[r2SCAN meta-GGA] orthorhombic Ca2 H4 Pt1 in Pmmn, orthorhombic: nearest neighbours (Pt–H) = 1.65 Å, nearest neighbours (Ca–H) = 2.45 Å
[r2SCAN meta-GGA] tetragonal Mo4 Ta5 V1 in P4/mmm, tetragonal: nearest neighbours (Ta–Mo) = 2.76 Å, nearest neighbours (Ta–V) = 2.79 Å
[r2SCAN meta-GGA] orthorhombic Ni3 Si2 in Pnma, orthorhombic: nearest neighbours (Ni–Si) = 2.26 Å
[r2SCAN meta-GGA] tetragonal Al2 Se4 Zn1 in I-42m, tetragonal: nearest neighbours (Al–Se) = 2.41 Å, nearest neighbours (Zn–Se) = 2.46 Å
[r2SCAN meta-GGA] monoclinic Cu1 Ti2 Zn8 in C2/m, monoclinic: nearest neighbours (Cu–Zn) = 2.51 Å, nearest neighbours (Zn–Zn) = 2.55 Å, nearest neighbours (Ti–Zn) = 2.65 Å
[r2SCAN+rVV10] tetragonal C1 F2 N1 O2 P1 in I-4, tetragonal: nearest neighbours (C–O) = 1.15 Å, nearest neighbours (C–N) = 1.22 Å, nearest neighbours (P–O) = 1.45 Å, nearest neighbours (P–F) = 1.53 Å
[r2SCAN+U] rhombohedral Ni3 O8 in R-3, rhombohedral: nearest neighbours (O–O) = 1.38 Å, nearest neighbours (Ni–O) = 2.00 Å
[r2SCAN meta-GGA] orthorhombic Ag5 Mg1 Sr12 in Immm, orthorhombic: nearest neighbours (Ag–Ag) = 2.85 Å, nearest neighbours (Sr–Ag) = 3.25 Å, nearest neighbours (Sr–Mg) = 3.86 Å
[r2SCAN meta-GGA] cubic Ga6 Gd2 Tc1 in Fm-3m, cubic: nearest neighbours (Tc–Ga) = 2.51 Å, nearest neighbours (Gd–Ga) = 3.12 Å
[r2SCAN meta-GGA] rhombohedral N8 Na3 Ta1 U3 in R-3m, rhombohedral: nearest neighbours (Ta–N) = 2.13 Å, nearest neighbours (U–N) = 2.23 Å, nearest neighbours (Na–N) = 2.64 Å
[r2SCAN meta-GGA] orthorhombic La2 Li1 O4 Rb1 in Cmcm, orthorhombic: nearest neighbours (Li–O) = 1.94 Å, nearest neighbours (La–O) = 2.35 Å, nearest neighbours (Rb–O) = 3.11 Å
[r2SCAN meta-GGA] tetragonal Nb1 Pd1 W1 in P4/nmm, tetragonal: nearest neighbours (Nb–Pd) = 2.69 Å, nearest neighbours (W–W) = 2.75 Å
[r2SCAN meta-GGA] tetragonal In1 Pd2 Zn2 in P4/mbm, tetragonal: nearest neighbours (Pd–Zn) = 2.61 Å, nearest neighbours (Pd–In) = 2.74 Å
[r2SCAN meta-GGA] tetragonal B2 Cr1 W1 in I-4m2, tetragonal: nearest neighbours (B–B) = 1.84 Å, nearest neighbours (Cr–B) = 2.20 Å, nearest neighbours (W–B) = 2.29 Å
[r2SCAN+rVV10] triclinic C24H24F6PS16 in P-1, triclinic: nearest neighbours (C–H) = 1.09 Å, nearest neighbours (C–C) = 1.36 Å, nearest neighbours (P–F) = 1.62 Å, nearest neighbours (C–S) = 1.74 Å
[r2SCAN+rVV10] Ba2PtP2 in C2/m: nearest neighbours (P–P) = 2.29 Å, nearest neighbours (Pt–P) = 2.38 Å, nearest neighbours (Ba–P) = 3.22 Å
[r2SCAN meta-GGA] trigonal Ba2 C2 Ni1 in P-3m1, trigonal: nearest neighbours (C–C) = 1.31 Å, nearest neighbours (Ni–C) = 1.81 Å, nearest neighbours (Ba–C) = 3.01 Å
[r2SCAN+rVV10] monoclinic Cl6 Cs3 In1 K2 in C2/m, monoclinic: nearest neighbours (K–Cl) = 3.14 Å, nearest neighbours (In–Cl) = 3.19 Å, nearest neighbours (Cs–Cl) = 3.41 Å
[r2SCAN meta-GGA] tetragonal Au1 In4 Zn1 in P4/mmm, tetragonal: nearest neighbours (Zn–In) = 2.83 Å, nearest neighbours (Au–In) = 2.85 Å
[r2SCAN+rVV10] monoclinic I4 In1 Tl1 Zn1 in P2_1/m, monoclinic: nearest neighbours (Zn–I) = 2.59 Å, nearest neighbours (Tl–I) = 3.42 Å, nearest neighbours (In–I) = 3.45 Å
[r2SCAN meta-GGA] orthorhombic Al3 Fe1 Si2 in Pbcn, orthorhombic: nearest neighbours (Fe–Al) = 2.35 Å, nearest neighbours (Fe–Si) = 2.42 Å
[r2SCAN meta-GGA] tetragonal Bi1 Hf1 Ti2 in P4/mmm, tetragonal: nearest neighbours (Ti–Bi) = 2.97 Å, nearest neighbours (Hf–Ti) = 3.00 Å
[r2SCAN meta-GGA] orthorhombic La2 Pt1 in Pnma, orthorhombic: nearest neighbours (La–Pt) = 2.87 Å
[r2SCAN+rVV10] monoclinic Cl6 Hg3 U1 in C2/c, monoclinic: nearest neighbours (U–Cl) = 2.53 Å, nearest neighbours (Hg–Hg) = 2.68 Å